{"formula": "S-doped GaP (F-43m, 6.25% of P sites substituted, 1.5×10²¹ cm⁻³)", "case": "periodically doped with neutral impurities, r2SCAN cell parameters from before doping, excluding SOC", "xc": "HSE06 on r²SCAN geometries", "remark": "not checked against measurements", "free-electron count per dopant": 1, "calculated band gap of the pristine host [eV]": 2.263}
{"formula": "hexagonal 2H-MoTe2 (P63/mmc) with Te sites 1% occupied by I (2.6×10²⁰ dopants/cm³)", "case": "non-SOC calculation, bulk layered phase, ordered array of charge-neutral dopants, undoped lattice constants from r2SCAN+rVV10", "xc": "r²SCAN on r²SCAN+rVV10 geometries", "remark": "not checked against measurements", "free-electron count per dopant": 1}
{"formula": "GaP (F-43m) with Sn on 6.25% of the Ga sites (1.5×10²¹ cm⁻³)", "case": "periodic array of neutral dopants, at the undoped r2SCAN lattice, no spin-orbit coupling", "xc": "TASK on r²SCAN geometries", "remark": "not checked against measurements", "free-electron count per dopant": 1}
{"formula": "Sn_Ga-doped α-Ga2O3 (R-3c) at 6.25% Ga-site occupancy (2.6×10^21 cm^-3)", "case": "periodically doped with neutral impurities, r2SCAN cell parameters from before doping, excluding SOC", "xc": "LAK on r²SCAN geometries", "remark": "not checked against measurements", "free-electron count per dopant": 1}
{"formula": "Al-doped MgZnO2 (Pmc2₁), 6.25% Al_Zn, 1.3×10²¹ cm⁻³", "case": "ordered-alloy model without spin-orbit coupling, periodic arrangement of neutral dopant atoms, undoped bulk r2SCAN cell dimensions", "xc": "HSE06 on r²SCAN geometries", "remark": "not checked against measurements", "free-electron count per dopant": 1, "calculated band gap of the pristine host [eV]": 3.844}
{"formula": "hafnium-doped Zn2SnO4 (P4122) (Hf on 3.12% of Zn sites, 7.7 × 10²⁰ Hf atoms per cm³)", "case": "neutral impurity under periodic boundary conditions, site surrounded by 6 O, cell held at the undoped r2SCAN lattice, without spin-orbit coupling", "xc": "LAK on r²SCAN geometries", "remark": "not checked against measurements", "free-electron count per dopant": 2}
{"formula": "MgZnO2 (Pmc21) with Al on 3.12% of the Mg sites (6.6×10²⁰ cm⁻³)", "case": "ordered alloy, periodic array of neutral dopants, at the undoped r2SCAN lattice, no spin-orbit coupling", "xc": "r2SCAN meta-GGA", "remark": "not checked against measurements", "free-electron count per dopant": 1}
{"formula": "cubic SrTiO3 (Pm-3m) containing 2.1×10²¹ cm⁻³ substitutional Nb on Ti sites (12.5% site fraction)", "case": "periodically doped with neutral impurities, r2SCAN cell parameters from before doping, excluding SOC", "xc": "r2SCAN meta-GGA", "remark": "not checked against measurements; forms that distort the whole host were lower", "free-electron count per dopant": 1}
{"formula": "hexagonal AlN (P63mc) with O substituting for 2.78% of the N atoms (1.3×10²¹ cm⁻³)", "case": "periodically doped with neutral impurities, r2SCAN cell parameters from before doping, excluding SOC", "xc": "LAK on r²SCAN geometries", "remark": "not checked against measurements", "free-electron count per dopant": 1}
{"formula": "cubic BN (F-43m) containing 2.7×10²¹ cm⁻³ substitutional S on N sites (3.12% site fraction)", "case": "periodically doped with neutral impurities, r2SCAN cell parameters from before doping, excluding SOC", "xc": "r2SCAN meta-GGA", "remark": "not checked against measurements", "free-electron count per dopant": 1}
{"formula": "GaSb (F-43m) with Si on 1.56% of the Ga sites (2.7×10²⁰ cm⁻³)", "case": "periodic array of neutral dopants, at the undoped r2SCAN+rVV10 lattice, no spin-orbit coupling", "xc": "r2SCAN meta-GGA", "remark": "not checked against measurements", "free-electron count per dopant": 1}
{"formula": "Mo-doped Zn2SnO4 (P4122), 6.25% Mo_Zn, 1.5×10²¹ cm⁻³", "case": "neutral impurity under periodic boundary conditions, site surrounded by 6 O, cell held at the undoped r2SCAN lattice, without spin-orbit coupling", "xc": "HSE06 on r²SCAN geometries", "remark": "not checked against measurements; one dopant per cell can't show mixed charge states", "free-electron count per dopant": 1}
{"formula": "Si3Ge (P-4m2) doped with antimony to 3.8×10²⁰ cm⁻³ (1.04% of the silicon sites)", "case": "long-range-ordered alloy, q = 0 dopant with periodic images, nearest neighbors 2 Si and 2 Ge, r2SCAN lattice of the undoped host, site point group mm2, no SOC", "xc": "TASK on r²SCAN geometries", "remark": "not checked against measurements; another form is close in energy, and other methods may prefer it", "free-electron count per dopant": 1}